Q: What does transition-state theory on optB88-vdW//r2SCAN+rVV10 give for TiBr4 adsorbed on a full inhibitor layer of (dimethylamino)trimethylsilane (bound by SiMe3(NMe2) → SiC5H14N* + ½ H2; 1.9 per nm²), less one molecule per cell, on Ru (0001), bare (surface cell area 1.57 nm², p = 10 Pa) (remark: not checked against measurements; with estimated vibrations)?
A: The common logarithm of the fraction of sites occupied by the intact molecule at equilibrium at 400 °C, disregarding reactions is 0.0.

Task: estimate the transition-state theory on rev-vdW-DF2//r2SCAN+rVV10 result for the reaction HfCl4 → HfCl3* + Cl* at a full inhibitor layer of trimethoxy(propyl)silane (bound by Si(nPr)(OMe)3 → SiC6H15O3* + ½ H2; 1.4 per nm²) on Co (0001), bare (surface cell area 1.47 nm², p = 10 Pa) (remark: not checked against measurements; a higher saddle may lie on the way; no saddle was found; the products lie above the transition state; with estimated vibrations).
Answer: log₁₀ of the forward reaction rate per surface site (s⁻¹) at 250 °C, back reaction ignored 4.1

Task: estimate the transition-state theory on ωB97M-V//r2SCAN+rVV10 result for the reaction N-H* + MoCp2H2 → N-MoH(C5H5)2* + H2 (MoCp2H2 = bis(cyclopentadienyl)dihydridomolybdenum) at a full inhibitor layer of acetic acid (bound by AcOH + NH2* → C2H3O2* + NH3; 4.3 per nm²), less one molecule per cell, on amorphous Si3N4 with 4.3 NH2 and 4.3 NH per nm² (1.16 nm² cell, gas at 10 Pa) (remark: not checked against measurements; a structure isn't fully relaxed; from a constrained structure, not a true saddle; its edge-sharing tetrahedra may be unusually reactive; one patch of a glass that a learned potential made; the slab has a lower form; with estimated vibrations).
Answer: log10 of net reaction events per site per second at 150 °C, disregarding competing reactions -32.7, log10 of net reaction events per site per second at 250 °C, disregarding competing reactions -26.8 and log10 of net reaction events per site per second at 350 °C, disregarding competing reactions -22.7

Q: What does transition-state theory on HSE06-D3(BJ)//r2SCAN+rVV10 give for bis(N,N'-diisopropylacetamidinato)manganese adsorbed on a full inhibitor layer of (dimethylamino)trimethylsilane (bound by SiMe3(NMe2) + H* → SiC3H9* + C2H7N; 2.8 per nm²) on amorphous SiO2 surface bearing 4.1 OH groups per nm² (surface cell area 1.45 nm², p = 10 Pa) (remark: not checked against measurements; one patch of a glass that a learned potential made; the slab has a lower form; with estimated vibrations)?
A: The common logarithm of the fraction of sites occupied by the intact molecule at equilibrium at 250 °C, disregarding reactions is -8.0.

Q: What does r2SCAN+rVV10 give for bis(cyclopentadienyl)dimethylhafnium adsorbed on a full inhibitor layer of butanethiol (bound by BuSH → C4H9S* + ½ H2; 6.1 per nm²), less one molecule per cell, on Cu (111), bare (1.48 nm² surface unit cell) (remark: not checked against measurements)?
A: The energy of molecular adsorption, with negative values meaning bound is -0.63 eV.

Task: estimate the transition-state theory on rev-vdW-DF2//r2SCAN+rVV10 result for tetrakis(dimethylamido)hafnium adsorbed on a full inhibitor layer of 1-octanethiol (bound by OctSH + OH* → C8H17S* + H2O; 4.2 per nm²), less one molecule per cell, on amorphous HfO2 with 6.7 OH per nm² (1.19 nm² cell) (remark: not checked against measurements; one patch of a glass that a learned potential made; with estimated vibrations).
Answer: log10 of the rate constant for non-dissociative desorption in s⁻¹ at 150 °C 12.1

Q: What does rev-vdW-DF2//r2SCAN+rVV10 give for the reaction TiI4 → TiI3* + I* at a full inhibitor layer of aniline (bound by aniline → C6H6N* + ½ H2; 4.5 per nm²), less one molecule per cell, on clean TiN(100) (1.78 nm² surface unit cell) (remark: not checked against measurements; the top may be a constrained point on the way into the layer)?
A: The transition-state energy relative to the separated reactants is 0.10 eV and the ΔE_TS, inhibited minus uninhibited surface, each at its best site is 3.20 eV.

Q: What does transition-state theory on rev-vdW-DF2//r2SCAN+rVV10 give for the reaction Si-H* + Si3H8 → Si-SiH(SiH3)2* + H2 on Si0.5Ge0.5(100)-(2×1) with the dangling bond of each dimer atom saturated by one H (surface cell area 1.22 nm², p = 10 Pa) (remark: this method missed its lab check on sticking probabilities; one random arrangement of the alloy; with estimated vibrations)?
A: The common logarithm of the forward reaction rate coefficient (per second, from the adsorbed state) at 250 °C is -5.1.